Simulation summary

| formula | space group | system | method | remark | result |
|---|---|---|---|---|---|
| Zr₂InN MAX phase | - | (0001)-plane biaxial strain: +0.75% | HSE06 | - | lowest optical phonon at the zone centre (negative if imaginary) 66.65 cm⁻¹ |
| trigonal Bi1 Cs1 H1 Y1 | P3m1 | - | PBEsol | - | lowest optical phonon at the zone centre (negative if imaginary) 43.88 cm⁻¹; mean electronic relative permittivity 6.089; long-wavelength refractive index (mean over directions) 2.468; birefringence (extraordinary less ordinary index) -0.418 |
| monoclinic Ba2 O8 Sn3 | C2/m | (001) biaxial strain, ε_∥ = +1.5%, ε_⊥ = 0 | r2SCAN | - | lowest optical phonon at the zone centre (negative if imaginary) 95.09 cm⁻¹ |
| VNi | P21/m | +0.8% uniaxial strain along [010] | r2SCAN | - | lowest optical phonon at the zone centre (negative if imaginary) 133.8 cm⁻¹ |
| L12 Pt₃Ni | - | [110], [001] shear strain component = +6.75% | r2SCAN | - | lowest optical phonon at the zone centre (negative if imaginary) 103.1 cm⁻¹ |
| monoclinic Bi1 Cs1 K1 Sc1 Se4 | P2/m | - | r2SCAN | - | lowest optical phonon at the zone centre (negative if imaginary) 44.40 cm⁻¹; mean electronic relative permittivity 6.897; long-wavelength refractive index (mean over directions) 2.626 |
| dhcp Pd | P63/mmc | - | MEAM (force field) | - | lowest optical phonon at the zone centre (negative if imaginary) 62.03 cm⁻¹ |
| Cs3RbAg2P2 | Pm | - | r2SCAN | - | lowest optical phonon at the zone centre (negative if imaginary) 40.45 cm⁻¹ |
| orthorhombic F4 La1 Lu3 Se4 | Imm2 | - | PBEsol | - | lowest optical phonon at the zone centre (negative if imaginary) 62.47 cm⁻¹; mean electronic relative permittivity 6.859; long-wavelength refractive index (mean over directions) 2.619 |
| rhombohedral Al1 Li1 Se2 | R-3m | - | PET-OMat-S (machine-learned potential) | - | lowest optical phonon at the zone centre (negative if imaginary) 97.11 cm⁻¹; mean lattice thermal conductivity at 300 K 2.345 W/(m K); lattice thermal conductivity across the c axis at 300 K 2.931 W/(m K); lattice thermal conductivity along the c axis at 300 K 1.172 W/(m K); mean lattice thermal conductivity at 300 K with a single isotope of each element 2.371 W/(m K) |
| orthorhombic Ge1 Hf1 O4 | Cmmm | - | SevenNet-0 (machine-learned potential) | - | lowest optical phonon at the zone centre (negative if imaginary) 133.3 cm⁻¹ |
| orthorhombic As1 Ga2 In1 N2 | Imm2 | (001)-plane biaxial strain: +1.5% | r2SCAN | - | lowest optical phonon at the zone centre (negative if imaginary) 73.54 cm⁻¹ |
| rhombohedral Co1 F6 Zr1 | R-3 | - | r2SCAN | doubtful: the cell may not be fully relaxed | lowest optical phonon at the zone centre (negative if imaginary) -25.90 cm⁻¹ |
| Sc2NiZn3 | R-3m | - | PET-OMat-S (machine-learned potential) | - | lowest optical phonon at the zone centre (negative if imaginary) 68.50 cm⁻¹ |
| NaCrTiS4 | Cm | at 2.5 GPa | MACE-MPA-0 (machine-learned potential) | - | lowest optical phonon at the zone centre (negative if imaginary) 82.94 cm⁻¹ |
| La3RuZn2 | P4/mmm | -2.4% biaxial strain in the (001) plane, other dimensions held | HISS | - | lowest optical phonon at the zone centre (negative if imaginary) 59.67 cm⁻¹ |